Calculated properties

At the detailed balance with unit sticking on rev-vdW-DF2 level, Rh(MeCp)(chd) adsorbed on Rh(100) (chd: 1,3-cyclohexadiene) (remark: this method missed its lab check on binding energies; an adsorbed state has a lower form, perhaps behind a barrier) shows a log10 of the desorption rate constant in s⁻¹ (200 °C) of -1.3, a log10 of the desorption rate constant in s⁻¹ (300 °C) of 1.9 and a log10 of the desorption rate constant in s⁻¹ (400 °C) of 4.2.
At the r2SCAN+rVV10 level, the ligand transfer F* + SiCl(CH3)3 → Cl* + SiF(CH3)3, which hands Cl to a top Al atom (originally bonded to 2 O and 2 F) on amorphous Al$_2$O$_3$ film surface carrying 7.2 fluorine atoms per nm² (1.11 nm² supercell) (remark: one patch of a glass that a learned potential made; the surface is metastable, as it has a lower form) shows a Cl-Al distance at the transition state (a bond that the reaction forms) of 2.22 Å, a Si-F distance at the transition state (a bond that the reaction forms) of 1.93 Å, a Si-Cl distance at the transition state (a bond that the reaction breaks) of 2.54 Å, a F-Al distance at the transition state (a bond that the reaction breaks) of 1.82 Å and a lower bound on the transition state's imaginary frequency of 119 cm-1.
According to LAK on r2SCAN geometries, a Ga atom (bonded to 5 O; 3.41 Å from the defect) at an O vacancy (charge 0; the missing O was bonded to 3 Ga; nearest metals Ga at 1.5 Å, Ga at 1.6 Å, Ga at 2.3 Å, Ga at 3.4 Å and Ga at 3.4 Å) in amorphous GaZnO_x (Ga/Zn = 5/1) (remark: such values missed their lab check; a learned potential made the glass) has a quadrupole coupling C_Q of ⁷¹Ga of 4.3 MHz.
At the ωB97M-V without VV10//ωB97X-D3(BJ) level, gaseous Ni(OH)(hfac) (name: (hexafluoroacetylacetonato)(hydroxo)nickel) shows a dipole moment of 1.07 D.
At the r2SCAN level, an O atom (bonded to 3 In and 1 Zn; 3.63 Å from the defect) at an O vacancy (charge +2; the missing O was bonded to 3 In and 1 Zn; nearest metals In at 2.0 Å, Zn at 2.2 Å, In at 2.4 Å, In at 2.5 Å and In at 3.5 Å) in amorphous InZnO_x (In/Zn = 1/1) (remark: not checked against measurements; a learned potential made the glass; without the cell's charged background, about 0.2 eV higher per unit of positive charge; with the core hole its sign may differ) shows an initial-state O 1s binding-energy shift (relative to its element's mean in the defect-free film) of 0.78 eV and an initial-state O 1s binding-energy shift (relative to the same atom without the defect) of 0.42 eV.
According to PBEsol ΔSCF on r2SCAN+rVV10 geometries, a Cl atom (in ClH2Si; bonded to Si, and to Pt of the surface) of the adsorbed product of the step SiH2Cl2 → SiH2Cl* + Cl* on clean (111) surface of platinum (adsorbate coverage of 0.94 per nm²) (remark: its lab check passed, but had no case like this; the program warned about the relaxation's electronic state; the product may have lower forms) has a core-level Cl 2p3/2 binding energy (from the Fermi level, calibrated to one measured line) of 198.66 eV.
At the r2SCAN+rVV10 level, the reaction Zn (adatom) + In (top layer) → Zn (top layer) + In (adatom) (incorporation of an adatom) on clean InP(110) (1.47 nm² cell) (remark: not checked against measurements) shows an incorporation energy (negative if favourable) of -0.73 eV.
At the binary-encounter-Bethe (BEB) theory on G0W0 levels//ωB97X-D3(BJ) level, gaseous GaFBr (name: bromofluorogallium) (remark: not checked against measurements) shows a total electron-impact ionization cross section at 70 eV of 8.13 Å², a total electron-impact ionization cross section at 100 eV of 8.00 Å², a total electron-impact ionization cross section at 200 eV of 6.65 Å², a total electron-impact ionization cross section at 500 eV of 4.20 Å² and a total electron-impact ionization cross section at 1000 eV of 2.67 Å².
According to optB86b-vdW on r2SCAN geometries, Sb migration by the vacancy mechanism in V2AlC in P63/mmc (on Al's site, paired with a vacancy of Al) (remark: the same calculation in r2SCAN missed its lab check) has an activation energy of diffusion at a fixed vacancy concentration of 0.32 eV.
According to r2SCAN, a free-standing [100] NW (diameter 1.01 nm) of AlTi in P4/mmm, No. 123 (Miller indices of the 4-atom cell, 20 atoms per periodic unit, composition Al$_{10}$Ti$_{10}$) (remark: not checked against measurements; magnetic here, unlike the bulk, perhaps spuriously) has an excess energy over the bulk crystal (0 K) of 0.873 eV/atom and an excess energy per nominal surface area (0 K) of 2.21 J/m².
According to PBEsol on rescaled r2SCAN geometries, a substrate-free layer, 0.62 nm thick, parallel to the (110) plane of CoSi in P2$_1$3, No. 198 (12 layers, Si on both surfaces, cut plane 0.58 Å above the next Co/Si layer, 3.7 H per nm² as an ordered adlayer on the top surface, 300 K, current in the [001] direction) (remark: not checked against measurements; functionals differ widely on its moments) has a ballistic conductance per width (Fermi level shifted by -0.2 eV) of 2.10 G₀/nm, a ballistic conductance per width (Fermi level shifted by -0.1 eV) of 2.76 G₀/nm, a ballistic conductance per width (Fermi level shifted by +0.1 eV) of 2.90 G₀/nm and a ballistic conductance per width (Fermi level shifted by +0.2 eV) of 2.89 G₀/nm.
According to PW6B95-D3(BJ)//ωB97X-D3(BJ), the product complex of the gas-phase ligand exchange Rh(acac)(cod) + AlH(CH3)2 → RhH(cod) + Al(acac)(CH3)2 (singlet; acac: acetylacetonate, cod: 1,5-cyclooctadiene) (remark: not checked against measurements) has an enthalpy at 298 K relative to the separated reactants of -223.3 kJ/mol.